DFT results

Task: estimate the TM result for Pb substituting for As in BaScAs (P4/nmm) (1 in 8).
Answer: electronic density of states near the Fermi level (within about 0.4 eV) 1.062 states/eV per atom